Calculated properties

Calculations on Li₄RhH₄ (No. 87) with r2SCAN yield a magnetization M of 0.00 Bohr magnetons per atom.